When MgCdSn₂As₄ (I4̄) is calculated with r2SCAN+rVV10, the density is 5.06 g/cm^3, the energy relative to the most stable decomposition products is 0 meV per atom and the cohesive energy (E_coh) is 3.08 eV/atom.
We ran r2SCAN+rVV10 on InSbTe₃ (P2/m) and found that its density is 6.44 g/cm^3, its energy relative to the most stable decomposition products is 17 meV per atom, its cohesive energy (E_coh) is 2.85 eV/atom and its Fermi-level density of states is 0.30 per eV per atom.